Computed values

Nb$_{5}$VW$_{4}$ (P4/mmm), (110)-oriented surface, 9.0 Å thick by HSE12 → electronic density of states near the Fermi level (within about 0.2 eV) 0.604 states/eV per atom
Nb$_{2}$CN (P6$_{3}$/mmc), (11$\bar{2}$0)-oriented surface, 6.2 Å thick by HSE → electronic density of states near the Fermi level (within about 0.2 eV) 0.262 states/eV per atom
TaMn (Pm$\bar{3}$m), (110)-oriented surface, 12.8 Å thick by DFT-LDA → electronic density of states near the Fermi level (within about 0.2 eV) 0.879 states/eV per atom
LaPdCd (P$\bar{6}$2m) by HSE → electronic density of states near the Fermi level (within about 0.2 eV) 0.567 states/eV per atom
Zr$_{2}$MoGe$_{2}$ (P4/mbm), (100)-oriented surface, 10.2 Å thick by r²SCAN → electronic density of states near the Fermi level (within about 0.2 eV) 0.795 states/eV per atom
Pt2Ag (P-3m1), (10-11) surface, 13.6 Å film by HSE → electronic density of states near the Fermi level (within about 0.2 eV) 0.670 states/eV per atom
Ta$_{3}$W, (110) slab, thickness ≈ 9 Å, Re substituted for the outermost W by HSE → electronic density of states near the Fermi level (within about 0.2 eV) 0.765 states/eV per atom
PdNi (P3m1) by HSE (remark: doubtful: the run may have ended in a false, metastable or unconverged electronic or spin state) → electronic density of states near the Fermi level (within about 0.2 eV) 0.352 states/eV per atom, spin polarization around the Fermi energy -37.51 %, largest local magnetic moment (spin contribution) 1.198 μB
Pd$_{2}$P (Fm$\bar{3}$m), (111)-oriented surface, 9.8 Å thick by HSE → electronic density of states near the Fermi level (within about 0.2 eV) 0.373 states/eV per atom
IrRh$_{2}$Co$_{4}$ (C2/m), (100)-oriented surface, 4.2 Å thick by r²SCAN → electronic density of states near the Fermi level (within about 0.2 eV) 1.004 states/eV per atom, spin polarization around the Fermi energy -42.88 %, largest local magnetic moment (spin contribution) 2.074 μB
MoPd2 (Cmcm), (100) surface, 16.4 Å film by HSE → electronic density of states near the Fermi level (within about 0.2 eV) 0.517 states/eV per atom
Ti5Sb (Cmmm) by r2SCAN+SOC → electronic density of states near the Fermi level (within about 0.2 eV) 1.074 states/eV per atom
Mg$_{6}$Pt$_{2}$Ag (P$\bar{3}$m1), (10$\bar{1}$1)-oriented surface, 10.8 Å thick by r²SCAN → electronic density of states near the Fermi level (within about 0.2 eV) 0.408 states/eV per atom
Ag$_{3}$Cu$_{2}$ (P4/nmm) by HSE12 → electronic density of states near the Fermi level (within about 0.2 eV) 0.239 states/eV per atom
MgAu$_{6}$Zn$_{5}$ (Immm), (001)-oriented surface, 13.1 Å thick by r²SCAN → electronic density of states near the Fermi level (within about 0.2 eV) 0.262 states/eV per atom
Sr$_{4}$RhPt (C2/c), (001)-oriented surface, 5.6 Å thick by r²SCAN → electronic density of states near the Fermi level (within about 0.2 eV) 0.652 states/eV per atom